Simulation summary

Task: estimate the DFT (r2SCAN) result for LaCaPtAl (R3m).
Answer: atomic volume 31.2 Å3/atom

Task: estimate the DFT (r2SCAN) result for monoclinic CdN₆ (C2) (15 GPa).
Answer: εs 14.6